PBEsol run on IrAl3 (P63/mmc), Ga on the Al site (GaAl) (11-fold site), with 1.85% gallium finished: electronic density of states near the Fermi level (within about 0.4 eV) = 0.230 states/eV per atom
r2SCAN run on WMoGe2Si2 (P4/mmm), (110) surface, 4.6 Å film finished: electronic density of states near the Fermi level (within about 0.2 eV) = 0.755 states/eV per atom
SOGGA11 run on Co4NiAl3 (Cmmm) (remark: doubtful: it includes the strain energy of another functional's geometry) finished: formation enthalpy = -0.37 eV/atom
PBEsol run on TaMoCN (P-3m1), neutral O interstitial defect (O_i), supercell of 32 atoms finished: electronic density of states near the Fermi level (within about 0.4 eV) = 0.331 states/eV per atom
PBEsol run on As2Se5 (Fdd2), Sb substituting for Se (next to 1 As and 1 Se), 1 in 20 finished: substitution energy = 0.93 eV
PET-MAD-S 1.6 (machine-learned potential) run on MgPb2SnSe4 (C2/m), (010) surface, 4.2 Å film finished: surface energy σ = 0.21 J/m²
TM run on silver(III) oxide (Fdd2), (110) surface plane, thickness t = 16.2 Å finished: VBM depth below vacuum = 6.17 eV
PBEsol run on anti-rutile dititanium nitride, neutral H interstitial defect (H_i), 24-site supercell, μ_Ti at the Ti-rich limit finished: formation enthalpy = -0.67 eV
r2SCAN run on Y2Sc3InN6 (C2), As substituting for N (site 1 of 3), 1 in 18 finished: substitution energy = 3.70 eV
PBEsol+U run on thortveitite-type indium germanate (C2/m), Cr on the Ge site (CrGe), substitution level 1/8 finished: cell spin magnetic moment = 1.999 μ_B, largest on-site spin moment = 1.988 μ_B
PBEsol run on Cr2Pd2C (R-3m), (10-11) surface, 7.2 Å film (remark: doubtful) finished: work function Φ = 4.62 eV
r2SCAN run on Sc3GeS2 (P-3m1), Ta on the Sc site (TaSc) (next to 6 S), with 16.7% tantalum finished: unit-cell edge length a = 3.719 Å, c lattice constant = 9.211 Å, average nearest-neighbor distance at the 6-coordinate dopant site = 2.556 Å, per-atom volume change ΔV/V_0 = -2.754 %
BEEF-vdW run on Ca2MnI6 (R-3) (remark: doubtful) finished: conduction-band effective mass = 4.24 m_0
r2SCAN+rVV10 run on Ta2CuAl5 (P4/mmm), Mn on the Cu site (MnCu), substitution level 1/4 finished: substitution energy = -0.41 eV
HSE06 run on SrPd2ZnGa (I-4m2), neutral Pd vacancy, 25-atom cell finished: electronic density of states near the Fermi level (within about 0.4 eV) = 0.367 states/eV per atom
LDA run on MnSeTe (P3m1) finished: orbital part of the moment on the most strongly magnetic element = 0.051 μ_B
vdW-DF-cx run on LaCoIr (Imma) finished: electronic density of states near the Fermi level (within about 0.4 eV) = 1.242 states/eV per atom, maximum phonon frequency at Γ (simulation cell) = 230.7 cm⁻¹
r2SCAN50 run on Gd3Cu3Sb4 (I-43d), neutral antisite Sb on the Cu sublattice (SbCu), supercell of 40 atoms (remark: doubtful: the k-mesh, or the interpolation on it, may be too coarse) finished: computed largest spacing between adjacent energy levels near the Fermi level = 1.455 eV, computed E_LUMO − E_HOMO = 1.455 eV, cell spin magnetic moment = 84 μ_B
rev-vdW-DF2 run on La2AsSe (I41/amd), (001) surface plane, thickness t = 9.1 Å (remark: doubtful: it includes the strain energy of another functional's geometry) finished: surface energy σ = 0.73 J/m²
PBEsol run on NdScGe (I4/mmm), (100) surface, 6.4 Å film finished: computed electronic band gap = 0.00 eV
r2SCAN+rVV10 run on CuHg2InSe4 (Cm), neutral vacancy on the Cu sublattice (VCu), 32-atom cell, chemical potentials of the pure elements finished: formation enthalpy = 0.63 eV
r2SCAN run on Sc3In3AlN7 (R3m), Y on the Sc site (YSc) (site 1 of 3), substitution level 1/9 finished: substitution energy = 0.84 eV
r2SCAN run on BaMnZnSe3 (Cmcm) finished: cell spin magnetic moment = 30 μ_B, largest on-site spin moment = 4.601 μ_B
PBEsol run on Cr4N (Fdd2), (110) surface plane, thickness t = 9.4 Å finished: surface energy σ = 3.06 J/m²